Calculated properties

Formula & Space group & Functional & Effective mass of electrons [m_e] \\
\hline
AgNi$_2$RuO$_6$ & R3, no. 146 & r²SCAN+U & 2.00 \\